First-principles data

When a substitutional platinum impurity in α-germanium (at the measured lattice, charge -1, spin 1/2, about Cs symmetry, nucleus: Ge with 4 Ge at 2.44 to 2.45 Å, 4.02 Å from the atom with the most spin, mean of 2 alike) is calculated with HSE06 (remark: sensitive to the k-mesh; rough, as it's sensitive to the k-mesh; the isotropic part lacks core polarization), the isotropic ⁷³Ge hyperfine coupling a is -18.0 MHz and the axial ⁷³Ge hyperfine coupling b (A∥ = a + 2b) is -2.33 MHz.